Q: What does r²SCAN+rVV10//rev-vdW-DF2 give for the reaction SiBr3CH3* → SiBr3* + CH3* on Si-terminated tetragonal WSi2(112) (remark: the same calculation in rev-vdW-DF2 missed its lab check)?
A: The forward activation barrier from the adsorbed reactant is 1.70 eV and the E_TS relative to the gas-phase reactant is 1.16 eV.

Task: estimate the RPBE//rev-vdW-DF2 result for decomposition of adsorbed CHCHC to adsorbed CHC and adsorbed CH on the Ni(111) surface.
Answer: forward activation barrier from the adsorbed reactant 0.97 eV

Task: estimate the r²SCAN+rVV10//rev-vdW-DF2 result for the reaction CH* → C* + H* on Mo/N-terminated β-Mo2N(001) (remark: the same calculation in rev-vdW-DF2 missed its lab check).
Answer: forward activation barrier from the adsorbed reactant 0.53 eV

Task: estimate the rev-vdW-DF2 result for the reaction SiH2N(CH3)2* → N(CH3)2* + SiH2* on Si-terminated NbSi2(10-12) (remark: this method missed its lab check; the barrier may be too low, as DFT didn't follow the whole path).
Answer: forward activation barrier from the adsorbed reactant 0.42 eV

Task: estimate the RPBE//rev-vdW-DF2 result for the surface reaction cyclo[C(CH2CH3)(SiCl3)CHCHCHCH](ads) → EtCp(ads) + SiCl3(ads) on Si-terminated IrSi(011) (b < a < c setting) (remark: only an estimate, as no saddle converged).
Answer: forward activation barrier from the adsorbed reactant 1.48 eV and E_TS relative to the gas-phase reactant 1.38 eV

Q: What does RPBE//rev-vdW-DF2 give for the reaction Ni(tmeda)Cl2* → Ni(CH3N(CH2)CH2CH2N(CH3)CH3)Cl2* + H* on Ni/Si-terminated NiSi(111) precovered with 2.6 Si per nm² (1.54 nm² cell, tmeda: tetramethylethylenediamine) (remark: an adsorbed state may be short-lived; may be bound too weakly, as this method favours another spin)?
A: The forward activation barrier from the adsorbed reactant is 1.91 eV.

Task: estimate the RPBE//rev-vdW-DF2 result for decomposition of adsorbed CH2CNC to adsorbed CH2C and adsorbed CN on the Ir(111) surface.
Answer: forward activation barrier from the adsorbed reactant 0.61 eV

Q: What does rev-vdW-DF2 give for the reaction TaF* → Ta* + F* on Al-terminated Al3Ta(110) (remark: this method missed its lab check)?
A: The forward activation barrier from the adsorbed reactant is 0.94 eV.

Task: estimate the optB88-vdW//rev-vdW-DF2 result for cleavage of bromine from surface-bound SiBrI, with SiI and Br both staying adsorbed, on C54-TiSi2(111) terminated by silicon (remark: the same calculation in rev-vdW-DF2 missed its lab check; the saddle has no imaginary mode on a rigid slab).
Answer: forward activation barrier from the adsorbed reactant 0.46 eV

Q: What does rev-vdW-DF2 give for the reaction CH3CH2C(C)(O)CHCHC* → CH3CH2C(O)CHCHC* + C* on Rh(211) (remark: this method missed its lab check)?
A: The forward activation barrier from the adsorbed reactant is 0.83 eV.

Task: estimate the rev-vdW-DF2 result for the surface reaction AlF2I_ads → AlFI_ads + F_ads on NiAl(110), Al/Ni termination (remark: this method missed its lab check; a bond is so stretched that an adsorbate may be little more than its pieces; the top lies below the separated reactants or products).
Answer: forward activation barrier from the adsorbed reactant 0.78 eV

Q: What does optB88-vdW//rev-vdW-DF2 give for hafnium–ligand bond scission Hf(N(CH3)2)(NH3)* → Hf(NH3)* + N(CH3)2* on Hf/N-terminated HfN(100) (remark: the same calculation in rev-vdW-DF2 missed its lab check; the program warned about an electronic state)?
A: The forward activation barrier from the adsorbed reactant is 1.29 eV.

Task: estimate the r²SCAN+rVV10//rev-vdW-DF2 result for the reaction Ru(Me-amd)(CO)2* → Ru(Me-amd)(CO)* + CO* on Ru(10-15) (Me-amd: N,N'-dimethylacetamidinate) (remark: the same calculation in rev-vdW-DF2 missed its lab check).
Answer: forward activation barrier from the adsorbed reactant 0.09 eV

Task: estimate the optB88-vdW//rev-vdW-DF2 result for the dissociation of adsorbed CC(O)O into adsorbed CCO and O on Cu(111) (remark: the same calculation in rev-vdW-DF2 missed its lab check).
Answer: forward activation barrier from the adsorbed reactant 0.32 eV

Q: What does r²SCAN+rVV10//rev-vdW-DF2 give for SiHCl2* → SiCl2* + H* on the Mo/Si-terminated (110) surface of tetragonal MoSi2 (remark: the same calculation in rev-vdW-DF2 missed its lab check)?
A: The forward activation barrier from the adsorbed reactant is 0.26 eV.

Task: estimate the rev-vdW-DF2 result for surface decomposition of AlHCl2* to AlHCl* + Cl* on the Al termination of θ-CuAl2(001) (remark: this method missed its lab check).
Answer: forward activation barrier from the adsorbed reactant 0.23 eV and E_TS relative to the gas-phase reactant -1.49 eV